DFT results

## In2GaAl2P5(11-20) (No. 160), 8.0-Å-thick slab
PET-MAD-S 1.6 (machine-learned potential) results
specific surface energy: 0.80 J/m^2

## YAuZn4 (P6/mmm), (11-20) surface, 6.6 Å film
r²SCAN+rVV10 results
remark: doubtful: it includes the strain energy of another functional's geometry
specific surface energy: 1.38 J/m^2